Calculated properties

1. Mo₄S₇Te (P3m1): TASK computed gap between filled and empty levels 0.034 eV
2. 1T-PtS₂, gallium incorporated on the platinum sublattice (Ga(Pt)), 1 out of 9: GFN1-xTB (tight binding) (remark: doubtful: it relaxed to a cell whose proportions differ from the given one's by over 8%) computed gap between filled and empty levels 0.000 eV